Calculated properties

When AgCrO₄ (silver chromium oxide) (Cmcm) is calculated with r2SCAN+U, the net spin moment is 0.0 μB per atom.
We ran DFT-r2SCAN on NaYTe₂ (sodium yttrium telluride) (R3̄m) and found that its net spin moment is 0.0 μB per atom.
We ran VASP (RPBE) on Pt/Pd(111) under −1.2% strain and found that its ε_d − E_F is -1.94 eV, its minimum exchange energy with the second layer is 0.02 eV, its residual of OH from the linear scaling relationship (LSR) is 0.31 eV, its oxygen reduction overpotential is 0.542 V and its hydrogen evolution reaction (HER) overpotential is 0.20 V.
When LiBe₂AlSe₄ (lithium beryllium aluminum selenide) (Pc) is calculated with DFT-r2SCAN, the formation energy from the elements is -1.1 eV per atom.
When HgTh(AsO₄)₂ (I4̄) is calculated with r2SCAN+rVV10, the net spin moment is 0.0 μB per atom.
When HgSeSO₇ (P2₁/c) (pair: S Se) is calculated with a learned potential, the E(lowest other ordering) − E(crystal) from an ML potential (ML-relaxed cells without DFT relaxation, smallest cells only unless clearly negative in another) is 1 meV atom⁻¹.
We ran r2SCAN+rVV10 on Rb4ICl3 (Im-3m) and found that its net spin moment is 0.0 μB per atom.
When LuI2 (P-3m1) is calculated with r2SCAN+rVV10, the net spin moment is 0.0 μB per atom.
We ran our DFT code (r2SCAN) on MoS₂–WS₂ alloy (50% WS₂) doped with Nb to 10^20.63 cm⁻³, grown at 900 °C, anion share 0.85 and a hydrogen partial pressure of 10^−3.5 bar, with a post-growth anneal at 425 °C (remark: hydrogen from H2 or its compound with the anion, whichever gives it the lower chemical potential; in holes, at the solubility limit) and found that its base-10 logarithm of the doping limit per cm³ is 20.76.
We ran r2SCAN+rVV10 on KLuS2 (R-3m) and found that its formation energy from the elements is -2.2 eV per atom.
We ran DD-r2SCANH with spin-orbit coupling on rubidium aluminium molybdate (C2/m) and found that its bandgap difference (lowest direct − fundamental, DD-r2SCANH) is 0.03 eV.
We ran DFT-r2SCAN on Th₂As₂N (Cmcm) and found that its formation energy from the elements is -1.4 eV per atom.